Calculated properties

a search for hops corrected in HSE06 (with a learned potential, which alone relaxed some or all structures) predicts that BaCu2O4 [Fmmm] (ion: Ba, by: vacancy, directions: 1) has an Em(V_Ba) along the lowest-barrier path (HSE06) of 1.13 eV.